We ran GGA-PBEsol on the (100) surface of VCr$_8$ (I4/mmm, No. 139) (12.7 Å film) (remark: doubtful: a missing or small moment may come from starting with too little spin, or none) and found that its DOS within ~0.2 eV of E$_F$ is 1.050 states/eV per atom.
When the (110) surface of Ni8In (I4/mmm) (10.7 Å film) is calculated with GGA-PBEsol, the DOS within ~0.2 eV of E$_F$ is 1.675 states/eV per atom, the spin polarization near E$_F$ is -71.61 % and the highest spin moment of any atom is 0.612 μB.
We ran r²SCAN on the (100) surface of W$_3$Mo (P4/nmm, No. 129) (7.9 Å film) (remark: doubtful: the cells may differ in a second way, such as a distortion that only some of them made, so their differences needn't come from the stated change) and found that its DOS within ~0.2 eV of E$_F$ is 0.864 states/eV per atom.
We ran GGA-PBEsol on a (100) film of RuRh8 (about 8 Å thick ({110} on the underlying cubic axes)) and found that its DOS within ~0.2 eV of E$_F$ is 1.423 states/eV per atom.
We ran GGA-PBEsol on the (0001) surface of Co$_3$Ni$_3$Cu (P6$_3$/m, No. 176) (10.0 Å film) and found that its DOS within ~0.2 eV of E$_F$ is 1.224 states/eV per atom, its spin polarization near E$_F$ is -74.50 % and its highest spin moment of any atom is 1.774 μB.
When the (100) surface of Pt$_7$Ag$_5$ (P2/m, No. 10) (17.8 Å film) is calculated with HSE, the DOS within ~0.2 eV of E$_F$ is 0.527 states/eV per atom.
We ran MS-B86bl on MnFe$_3$ (P4/mmm, No. 123) and found that its DOS within ~0.2 eV of E$_F$ is 0.657 states/eV per atom, its ⟨v$_F$⟩ is 3.305 10⁵ m/s, its spin polarization near E$_F$ is 25.94 % and its highest spin moment of any atom is 2.374 μB.
We ran PBEsol+SOC on the (010) surface of NpPt (Cmcm, No. 63) (5.1 Å film) (remark: doubtful: differences from other cells or methods may come from unequal k-meshes, smearings or other settings) and found that its DOS within ~0.2 eV of E$_F$ is 3.033 states/eV per atom, its highest spin moment of any atom is 3.479 μB and its maximum absolute local orbital moment is 3.583 μB.
We ran r²SCAN on the (0001) surface of Ag$_3$InGa$_3$ (P6$_3$/mmc, No. 194) (4.7 Å film) (remark: doubtful) and found that its DOS within ~0.2 eV of E$_F$ is 0.356 states/eV per atom.
We ran WC on a (110) film of GaAlGe (about 11 Å thick (on the ordered crystal's own axes), with Mg for the outermost Al) and found that its DOS within ~0.2 eV of E$_F$ is 0.376 states/eV per atom.
We ran r²SCAN on the (010) surface of Ru$_3$Co$_2$Ni$_2$ (Cm, No. 8) (5.1 Å film) and found that its DOS within ~0.2 eV of E$_F$ is 1.206 states/eV per atom, its spin polarization near E$_F$ is -12.10 % and its highest spin moment of any atom is 1.962 μB.
When the (001) surface of LaAuIn (Pnma, No. 62) (12.3 Å film) is calculated with r²SCAN, the DOS within ~0.2 eV of E$_F$ is 0.572 states/eV per atom.